Calculated properties

formula & symmetry & theory & remark & energy of mixing ΔE_mix (reference states: MgSiO3 and MgGeO3, both in space group R-3) [meV atom⁻¹] \\
\hline
Mg2SiGeO6 & R3 & PBE+D3 & doubtful: it includes the strain energy of another functional's geometry & 6.475 \\